First-principles data

We ran HSE06 hybrid DFT on a neutral vacant Sb site (Va$_{Sb}$) (site 2 of 3) in La$_{2}$Pd$_{3}$AuSb$_{4}$ (space group No. 115) (simulation box of 30 atoms) and found that its DOS within ~0.4 eV of E$_{F}$ is 0.308 states/eV per atom. We ran HSE06 hybrid DFT on a Pt atom occupying a Fe lattice site (Pt$_{Fe}$) in LiLa$_{2}$FeO$_{6}$ (space group No. 148) (substituted fraction x = 1/4) (remark: not the ground state; doubtful) and found that its computed largest gap near E$_{F}$ is 1.109 eV.